Simulation summary

## half-Heusler SnPtMn (F$\bar{4}$3m), neutral Pt vacancy, at the Pt-rich extreme
r²SCAN results
formation energy: 2.51 eV

## TiFeBiSrO$_6$ (P2$_1$)
r2SCAN+U results
density: 6.74 g/cm³

## Cr$_2$AlS$_4$ (Fd$\bar{3}$m)
r²SCAN results
remark: the magnetic order is undecided
net magnetic moment: 0.97 μB per atom

## Y3C2 (P-3m1), (0001) surface
r²SCAN results
work function: 3.59 eV

## Sc5Tl4 (P63/mcm)
r2SCAN+rVV10 results
remark: the magnetic order is undecided
net magnetic moment: 0.10 μB per atom

## Bi$_2$Ge$_2$S$_5$ (P$\bar{3}$m1)
G0W0 from r2SCAN (with r2SCAN's spin-orbit coupling added) results
calculated least direct gap by G0W0 with spin-orbit coupling: 0.83 eV
calculated excess of the least direct gap over the band gap by G0W0 with spin-orbit coupling: 0.09 eV

## Fe7Co24Sb (Pm-3m)
r²SCAN results
density: 8.86 g/cm³
energy above competing phases: 128 meV/atom
cohesive energy: 4.62 eV/atom
states at Fermi level: 0.54 per eV per atom

## CuGd$_2$ (I4/mmm)
r²SCAN results
calculated band gap: 0.00 eV

## half-Heusler SnAuMg (F$\bar{4}$3m), (3 3 1) facet
r²SCAN results
surface energy: 0.90 J/m²

## PtZrGe$_2$ (P4/nmm), (1 1 1) facet
r²SCAN results
surface energy: 1.38 J/m²

## Pd$_2$Mg$_4$Ba (P4$_2$/mnm)
r²SCAN results
volume: 22.8 Å³ per atom

## Pd$_3$Ni$_8$As$_4$ (Fm$\bar{3}$m), N interstitial defect
r²SCAN results
binding energy of one added N atom: -2.53 eV
volume that one added N atom takes up: 14.0 Å³
change of the cell's net moment with one N atom added: 0.00 μB

## TlBiS$_2$ (thallium bismuth sulfide) (R$\bar{3}$m)
r²SCAN results
formation energy: -0.49 eV per atom

## CoCO$_3$ (cobalt carbonate) (R$\bar{3}$c)
r²SCAN results
net magnetic moment: 0.00 μB per atom

## Ga$_3$InO$_6$ (Cm)
r2SCAN, averaged at 300 K, over all directions results
mean hole mass: 1.85 mₑ

## Al$_2$ScGe$_2$ (P$\bar{3}$m1)
GGA-PBEsol results
density: 4.29 g/cm³
energy above competing phases: 36 meV/atom
states at Fermi level: 0.35 per eV per atom

## ZnSiAsP (Cc)
r²SCAN results
shear modulus: 54 GPa
Young's modulus: 134 GPa

## BaP$_3$ (C2/m)
r²SCAN results
density: 3.79 g/cm³
energy above competing phases: -35 meV/atom

## GaScO$_3$ (P6$_3$cm)
r²SCAN results
density: 4.97 g/cm³
energy above competing phases: -1 meV/atom
cohesive energy: 6.05 eV/atom

## Sr2SBr2 (P-3m1), Sb on Sr's site
the study of a defect in HSE06 (with r2SCAN+rVV10's lattice and size correction) results
defect's donor level by HSE06, below the conduction-band bottom: 1.62 eV
defect's acceptor level by HSE06, above the valence-band top: 3.09 eV
defect's deepest level by HSE06, from the nearer band edge: 1.62 eV

## D03 WTa$_3$ (Fm$\bar{3}$m), N interstitial defect
revTPSS results
binding energy of one added N atom: 2.07 eV
volume that one added N atom takes up: 7.0 Å³
change of the cell's net moment with one N atom added: 0.00 μB

## InCu$_4$Sc (F$\bar{4}$3m)
r²SCAN results
net magnetic moment: 0.00 μB per atom

## Sc3Ge2 (P4/mbm), interstitial S
r²SCAN results
binding energy of one added S atom: 3.01 eV
volume that one added S atom takes up: 11.6 Å³
change of the cell's net moment with one S atom added: 0.50 μB

## AlIn$_5$Hf$_4$ (Cmmm)
r2SCAN+rVV10 results
volume: 21.3 Å³ per atom

## Sc5Bi4Se (I4/mmm)
r2SCAN+rVV10 results
formation energy: -1.02 eV per atom

## MoMg$_{15}$Si$_{16}$O$_{48}$ (Cm), (1 1 $\bar{1}$) facet
r²SCAN results
remark: may be polar
surface energy: 0.99 J/m²

## C40 NbSi2 (P6422), (10-10) surface
r²SCAN results
surface energy: 2.27 J/m²

## Ag$_3$AsSe$_4$ (I$\bar{4}$2m)
r²SCAN results
volume: 26.1 Å³ per atom

## In$_8$BeY$_7$Te$_{16}$ (C2)
r²SCAN results
shear modulus: 20 GPa
Young's modulus: 49 GPa

## Cd$_9$Pd$_4$Y$_{11}$ (Cmmm)
r²SCAN results
volume: 24.3 Å³ per atom

## kravtsovite (Ag$_2$PdS), (1 1 0) facet
r²SCAN results
surface energy: 0.59 J/m²

## ScSbO$_4$ (Cmmm)
r²SCAN results
density: 5.39 g/cm³
energy above competing phases: -82 meV/atom